Calculated properties

SevenNet-0 (machine-learned potential) run on AlInSe2 (space group R-3m) finished: shear modulus (Hill average) = 17.69 GPa, Young's modulus (Hill average) = 46.41 GPa, elastic constant C11 = 79.13 GPa, elastic constant C12 = 29.04 GPa, elastic constant C13 = 23.55 GPa, elastic constant C33 = 63.30 GPa